DFT results

Sn2SSe [No. 166], -3% biaxial strain in the (10-10) plane | HSE06 | theoretical energy band gap 0.00 eV